First-principles data

With hybrid DFT (HSE06), we obtain for silicon on the aluminum site (SiAl) in aluminum selenide (Al₂Se₃) [Cc] (site 4a at 0 0.08 0) a transition level above valence band (+1/-1) of 2.00 eV and a transition level below conduction band (+1/-1) of 0.96 eV.
With hybrid DFT (HSE06), we obtain for a vacant hafnium site (VHf) in Hf₂ON₂ [I4/mmm] a transition level above valence band (+4/+2) of 0.47 eV, a transition level below conduction band (+4/+2) of 2.56 eV, a transition level above valence band (+2/+1) of 1.43 eV, a transition level below conduction band (+2/+1) of 1.59 eV, a transition level above valence band (+1/-3) of 1.48 eV and a transition level below conduction band (+1/-3) of 1.54 eV.
With r2SCAN with HSE06 band edges, we obtain for a vacant calcium site (VCa) in Ca₃ZrSi₂O₉ [P2₁/c] (site 4e at 0.36 0.08 0.39) a transition level above valence band (+4/+3) of 0.04 eV, a transition level below conduction band (+4/+3) of 6.29 eV, a transition level above valence band (+3/+2) of 0.07 eV, a transition level below conduction band (+3/+2) of 6.26 eV, a transition level above valence band (+2/+1) of 1.03 eV and a transition level below conduction band (+2/+1) of 5.30 eV.
Experiment gives GaP (F-43m) a defect level above the valence band of 1.452 eV (for O, deep donor, O0/O+ transition, P site). Experiment gives GaP (zincblende, F-43m) a defect level below the conduction band of 0.896 eV (for O, donor, P site). With r2SCAN with HSE06 band edges, we obtain for oxygen on the phosphorus site (OP) in zinc-blende gallium phosphide [F4̄3m] a transition level above valence band (+1/0) of 1.20 eV, a transition level below conduction band (+1/0) of 1.06 eV, a transition level above valence band (0/-1) of 1.63 eV and a transition level below conduction band (0/-1) of 0.64 eV.
Calculations on nitrogen on the sulfur site (NS) in 2H-tin disulfide with hybrid DFT (HSE06) yield a transition level above valence band (+3/+1) of 0.87 eV, a transition level below conduction band (+3/+1) of 1.53 eV, a transition level above valence band (+1/0) of 1.05 eV, a transition level below conduction band (+1/0) of 1.35 eV, a transition level above valence band (0/-1) of 1.29 eV and a transition level below conduction band (0/-1) of 1.11 eV.
Calculations on interstitial H in HgPbP14 [Pnma] with r2SCAN with HSE06 band edges yield a transition level above valence band (+1/-1) of 1.43 eV and a transition level below conduction band (+1/-1) of 0.61 eV.
Calculations on chlorine on the sulfur site (ClS) in KNbS₂ [P6₃/mmc] with r2SCAN with HSE06 band edges yield a transition level above valence band (+1/0) of 0.79 eV and a transition level below conduction band (+1/0) of 0.49 eV.
With r2SCAN with HSE06 band edges, we obtain for silicon on the boron site (SiB) in Bi₃(TeO₆)(BO₃) [P6₃] a transition level above valence band (+1/-1) of 2.82 eV and a transition level below conduction band (+1/-1) of 1.21 eV.
Calculations on zirconium on the scandium site (ZrSc) in CuScHfSe₄ [Imma] with r2SCAN with HSE06 band edges (remark: further charges may be stable) yield a transition level above valence band (+1/0) of 0.58 eV and a transition level below conduction band (+1/0) of 0.01 eV.
With hybrid DFT (HSE06), we obtain for interstitial Pr in Rb3Pr3P4S16 [P-1] (remark: further charges may be stable; 4f levels left out) a transition level above valence band (-1/-3) of 3.09 eV and a transition level below conduction band (-1/-3) of 0.18 eV.
Calculations on a bismuth-on-sulfur antisite (BiS) in beta-potassium bismuth sulfide with r2SCAN+rVV10 with HSE06 band edges (remark: further charges may be stable) yield a transition level above valence band (+3/+1) of 0.89 eV, a transition level below conduction band (+3/+1) of 1.25 eV, a transition level above valence band (+1/0) of 0.95 eV, a transition level below conduction band (+1/0) of 1.19 eV, a transition level above valence band (0/-1) of 1.04 eV and a transition level below conduction band (0/-1) of 1.10 eV.
Calculations on Cl on O's site in ScInO3 [R-3] with hybrid DFT (HSE06) (remark: further charges may be stable) yield a transition level above valence band (+1/-1) of 4.82 eV and a transition level below conduction band (+1/-1) of 0.05 eV.
Calculations on a tin-on-zirconium antisite (SnZr) in ZrSnF₆ [P2/c] with DD-RSH-CAM yield a transition level above valence band (0/-2) of 3.82 eV and a transition level below conduction band (0/-2) of 2.75 eV.
With hybrid DFT (HSE06), we obtain for Na on Ba's site in Ba(BF4)2 [C2/m] (remark: further charges may be stable) a transition level above valence band (0/-1) of 1.08 eV and a transition level below conduction band (0/-1) of 9.54 eV.
With DD-RSH-CAM, we obtain for a hydrogen interstitial (Hᵢ) in alpha-silver antimony sulfide [C2/c] a transition level above valence band (+1/-1) of 1.58 eV and a transition level below conduction band (+1/-1) of 0.73 eV.
Calculations on substitutional thulium on the potassium site in antiperovskite K3OI with r2SCAN+rVV10 with HSE06 band edges (remark: further charges may be stable; 4f levels left out) yield a transition level above valence band (+2/+1) of 1.55 eV, a transition level below conduction band (+2/+1) of 0.82 eV, a transition level above valence band (+1/0) of 1.84 eV and a transition level below conduction band (+1/0) of 0.53 eV.
Calculations on lithium on the cadmium site (LiCd) in MgCdGe₂As₄ [I4̄] with r2SCAN+rVV10 with HSE06 band edges yield a transition level above valence band (0/-1) of 0.02 eV and a transition level below conduction band (0/-1) of 1.09 eV.
Calculations on a vacant sulfur site (VS) in MgPSeS₂ [C2/m] with DD-RSH-CAM yield a transition level above valence band (+2/+1) of 0.24 eV, a transition level below conduction band (+2/+1) of 3.84 eV, a transition level above valence band (+1/0) of 0.64 eV, a transition level below conduction band (+1/0) of 3.45 eV, a transition level above valence band (0/-1) of 3.56 eV and a transition level below conduction band (0/-1) of 0.52 eV.
Calculations on a calcium interstitial (Caᵢ) in Ca₄Ta₂O₉ [P2₁/c] with r2SCAN with HSE06 band edges (remark: further charges may be stable) yield a transition level above valence band (+2/+1) of 4.68 eV and a transition level below conduction band (+2/+1) of 0.90 eV.
Calculations on a vacant phosphorus site (VP) in trilithium heptaphosphide (Li₃P₇) [P2₁2₁2₁] (site 4a at 0.03 0.94 0.57) with DD-RSH-CAM (remark: further charges may be stable) yield a transition level above valence band (-1/-2) of 1.69 eV, a transition level below conduction band (-1/-2) of 1.19 eV, a transition level above valence band (-2/-3) of 2.30 eV and a transition level below conduction band (-2/-3) of 0.58 eV.
With hybrid DFT (HSE06), we obtain for nitrogen on the oxygen site (NO) in Ruddlesden-Popper barium orthostannate (site 4c at 0 0.5 0) a transition level above valence band (+1/0) of 0.95 eV, a transition level below conduction band (+1/0) of 3.42 eV, a transition level above valence band (0/-1) of 2.21 eV and a transition level below conduction band (0/-1) of 2.16 eV.
Calculations on the complex formed by a vacant carbon site and a hydrogen interstitial (Va_C–Hᵢ) in zinc-blende silicon carbide with DFT (r2SCAN) (remark: the atom fills the vacancy) yield a transition level above valence band (+3/+1) of 0.50 eV.
With r2SCAN with HSE06 band edges, we obtain for vanadium on the magnesium site in Mg₂PN₃ [Cmc2₁] a transition level above valence band (0/-1) of 4.11 eV and a transition level below conduction band (0/-1) of 0.95 eV.
With r2SCAN+rVV10 with HSE06 band edges, we obtain for fluorine on the selenium site (FSe) in ordered Mg₀.₇₅Hg₀.₂₅Se [P4̄3m] a transition level above valence band (+1/-1) of 1.75 eV and a transition level below conduction band (+1/-1) of 0.58 eV.
Calculations on Na on Sn's site in K3Na2SnP3 [Cmce] with hybrid DFT (HSE06) yield a transition level above valence band (-2/-3) of 1.55 eV and a transition level below conduction band (-2/-3) of 0.27 eV.
Calculations on a tellurium-on-gallium antisite (TeGa) in GaAlTe₃ [Cc] with DD-RSH-CAM (remark: further charges may be stable) yield a transition level above valence band (-1/-2) of 1.40 eV, a transition level below conduction band (-1/-2) of 0.20 eV, a transition level above valence band (-2/-3) of 1.49 eV and a transition level below conduction band (-2/-3) of 0.11 eV.
Calculations on chlorine on the selenium site (ClSe) in cubic ruthenium diselenide with hybrid DFT (HSE06) yield a transition level above valence band (+1/0) of 1.11 eV and a transition level below conduction band (+1/0) of 0.15 eV.
With r2SCAN with HSE06 band edges, we obtain for a vacant oxygen site (Va_O) in RbVO(P₂O₇) [P2₁/c] (site 4e at 0.04 0.02 0.9) (remark: further charges may be stable) a transition level above valence band (+2/+1) of 1.01 eV, a transition level below conduction band (+2/+1) of 2.48 eV, a transition level above valence band (+1/0) of 2.47 eV and a transition level below conduction band (+1/0) of 1.02 eV.
Calculations on gallium on the zirconium site (GaZr) in m-zirconia with hybrid DFT (HSE06) (remark: the host may rearrange around Ga_Zr(+1); the host may rearrange around Ga_Zr(+2)) yield a transition level above valence band (+2/+1) of 0.26 eV and a transition level below conduction band (+2/+1) of 4.95 eV.
With hybrid DFT (HSE06), we obtain for Se vacancy in MgHg3Se4 [P-43m] (remark: further charges may be stable) a transition level above valence band (+2/+1) of 0.75 eV, a transition level below conduction band (+2/+1) of 0.01 eV, a transition level above valence band (+1/0) of 0.77 eV and a transition level below conduction band (+1/0) of 0.00 eV.
Calculations on Cl on Se's site next to a vacancy of Zn in zinc-blende ZnSe [F-43m] with hybrid DFT (HSE06) (remark: the host may rearrange around Cl_Se–v_Zn(+1)) yield a transition level above valence band (+1/-1) of 0.35 eV and a transition level below conduction band (+1/-1) of 2.07 eV.
With DD-RSH-CAM, we obtain for phosphorus on the sulfur site (PS) in yttrium sulfide (Y₂S₃) [Pnma] (site 4c at 0.12 0.25 0.94) a transition level above valence band (+3/+1) of 0.70 eV, a transition level below conduction band (+3/+1) of 0.96 eV, a transition level above valence band (+1/-1) of 1.40 eV and a transition level below conduction band (+1/-1) of 0.26 eV.